{"compound": "NbTaAs2P2", "space_group": "Cm, no. 8", "method": "DFT (LDA)", "remark": "doubtful: it includes the strain energy of another functional's geometry", "energy of mixing ΔE_mix (reference states: NbAsP and TaAsP, both in space group Cm) [meV atom⁻¹]": -1.576}